* orthorhombic CsCu5Se3 [Pmma], ion: Cu, by: vacancy, directions: 1: r²SCAN (on a learned potential's structures, which DFT didn't relax again where its forces were small, with any size correction from that potential's own relaxations) Em(V_Cu) along the lowest-barrier path 0.39 eV